Calculated properties

At the r2SCAN level, In2GaP3 [Imm2] shows a cell volume per atom of 23.8 Å3/atom. According to HSE06@PBE, Al2 Ba1 O6 Zr1 [I-42m, no. 121] has a computed bandgap of 4.77 eV.